Calculated properties

Al$_{8}$SbAs$_{7}$ (space group F$\bar{4}$3m), $\mathrm{Be_{Al}}$, ordered alloy, 16e site, 3 As + 1 Sb neighbours at a mean 2.49 Å
functional: hybrid DFT (HSE06)
shortest Be–As bond length, q = 0: 2.28 angstrom
magnitude of the Be displacement from its lattice site for defect charge 0: 0.09 angstrom
shortest Be–As bond length, q = -1: 2.30 angstrom
magnitude of the Be displacement from its lattice site for defect charge -1: 0.02 angstrom